Computed values

compound  case  functional  remark  binding energy E_b of the titanium 2p3/2 level with respect to the Fermi energy after calibration to one experimental line [eV]
bare TiN(100)  surface Ti atom (bonded to 5 N, and to F of the adsorbate; 0.1 Å below the adsorbate-free surface's top heavy atom; one of 2 alike) beside reacted octafluorocyclobutane (split into C4F6 (on Ti) and 2 × F (on Ti)), coverage 0.86 per nm²  r²SCAN ΔSCF on r²SCAN+rVV10 geometries  its lab check passed, but had no case like this; its calibration, in a metal, may not carry over; other products may be lower  454.86